First-principles data

Formula; Space group; Case; Functional; Remark; Result
alpha-Al2O3; -; lanthanum replacing aluminum neighboring an interstitial hydrogen atom, charge 0, spin 1/2, about C1 symmetry, nucleus: H with 2 Al at 1.90 to 2.02 Å, 6 O at 1.97 to 2.15 Å and 1 La at 2.82 Å, part of the defect and with the most spin; r2SCAN on HSE06 geometries; this charge is never the stable one; "¹H isotropic hyperfine coupling constant 1429 MHz; ¹H dipolar hyperfine coupling T (A∥ = a_iso + 2T) 7.40 MHz; Voronoi spin population of the atom 0.652 electrons"
zinc-blende InP; F-43m; N on P's site next to interstitial H, charge 0, spin 1/2, about C3v symmetry, nucleus: H with 1 N at 1.03 Å, part of the defect, 2.32 Å from the atom with the most spin; PBEsol on HSE06 geometries; -; "¹H isotropic hyperfine coupling constant -10.9 MHz; ¹H dipolar hyperfine coupling T (A∥ = a_iso + 2T) 15.2 MHz; Voronoi spin population of the atom 0.180 electrons"
GaAs; -; silicon replacing gallium neighboring an interstitial hydrogen atom, charge +1, spin 1/2, about C3v symmetry, nucleus: H with 1 Si at 1.54 Å and 1 As at 1.86 Å, part of the defect, 1.86 Å from the atom with the most spin; DD-PBE0 on HSE06 geometries; this charge is never the stable one; "¹H isotropic hyperfine coupling constant -25.5 MHz; ¹H dipolar hyperfine coupling T (A∥ = a_iso + 2T) 19.9 MHz; Voronoi spin population of the atom 0.133 electrons"
MgO; -; nitrogen replacing oxygen neighboring an interstitial hydrogen atom, charge -1, spin 1/2, about Cs symmetry, nucleus: H with 4 Mg at 1.85 to 1.88 Å and 4 O at 1.91 to 1.98 Å, part of the defect and with the most spin; r2SCAN on HSE06 geometries; this charge is never the stable one; "¹H isotropic hyperfine coupling constant 1211 MHz; ¹H dipolar hyperfine coupling T (A∥ = a_iso + 2T) 1.72 MHz; Voronoi spin population of the atom 0.494 electrons"
h-BN; P63/mmc; silicon replacing boron neighboring an interstitial hydrogen atom, at the measured lattice, charge +1, spin 1/2, about Cs symmetry, nucleus: H with 1 N at 1.03 Å, part of the defect, 2.24 Å from the atom with the most spin; DD-PBE0 on HSE06 geometries; this charge is never the stable one; "¹H isotropic hyperfine coupling constant 26.2 MHz; ¹H dipolar hyperfine coupling T (A∥ = a_iso + 2T) 3.03 MHz; Voronoi spin population of the atom 0.020 electrons"
ZrSiO4; I41/amd; F on O's site next to interstitial H, charge -1, spin 1/2, about C1 symmetry, nucleus: H with 1 Si at 1.46 Å, part of the defect, 2.7 Å from the atom with the most spin; DFT-HSE06; -; "¹H isotropic hyperfine coupling constant -8.11 MHz; ¹H dipolar hyperfine coupling T (A∥ = a_iso + 2T) 6.25 MHz; Voronoi spin population of the atom 0.048 electrons; site-projected net spin of s character (PAW sphere) -0.002 electrons; net p-electron spin within the atom's projector augmented-wave sphere 0.001 electrons"